| Formula | Theory | Remark | Reaction energy (each species adsorbed separately) [eV] |
|---|---|---|---|
| the reaction Ru(C2H5)* + H* → Ru* + C2H6* on Ru(10-15) | r2SCAN+rVV10//rev-vdW-DF2 | this method puts whole depositions too far uphill | 0.62 |
| SiC(ads) → C(ads) + Si(ads) on Mo(321) | rev-vdW-DF2 | not checked against measurements | 0.04 |